{"formula": "gaseous ZrCpCl3", "case": "name: trichloro(cyclopentadienyl)zirconium", "xc": "ωB97M-V//ωB97X-D3(BJ)", "cation relaxation energy (E_relaxed − E_neutral geometry) [eV]": -0.44, "anion energy change on optimisation from the neutral molecule's geometry [eV]": -0.48}
{"formula": "an isolated pair of neutral H and Bi atoms", "case": "lowest electronic state found, head-on collision, by centre-of-mass energy", "xc": "scalar-relativistic PBE0", "remark": "not checked against measurements; lacks spin-orbit coupling, which matters here", "minimum interatomic separation R_min in a collision at 1 eV [angstrom]": 1.283, "minimum interatomic separation R_min in a collision at 3 eV [angstrom]": 1.198, "minimum interatomic separation R_min in a collision at 10 eV [angstrom]": 1.028, "minimum interatomic separation R_min in a collision at 30 eV [angstrom]": 0.816, "minimum interatomic separation R_min in a collision at 100 eV [angstrom]": 0.574}